alpha-aluminium oxide, substitutional arsenic impurity at the aluminum site, charge +1, spin 1/2, about C3 symmetry, nucleus: Al with 6 O at 1.85 to 1.97 Å, 3.54 Å from the atom with the most spin, mean of 3 alike; r2SCAN on HSE06 geometries (remark: this charge is never the stable one; the isotropic part lacks core polarization); isotropic component of the aluminum-27 hyperfine interaction: 2.86 MHz; axial hyperfine coupling constant b of ²⁷Al with A∥ = a + 2b: 0.58 MHz
aluminum nitride, hydrogen-vacancy pair (H<sub>i</sub>–V<sub>Al</sub>), charge +1, spin 3/2, about Cs symmetry, nucleus: Al with 4 N at 1.87 to 1.89 Å, 1.89 Å from the atom with the most spin; HSE06 (remark: a state with opposed spins is lower; the ground state is unsure; the isotropic part lacks core polarization); isotropic component of the aluminum-27 hyperfine interaction: -9.56 MHz; axial hyperfine coupling constant b of ²⁷Al with A∥ = a + 2b: 0.38 MHz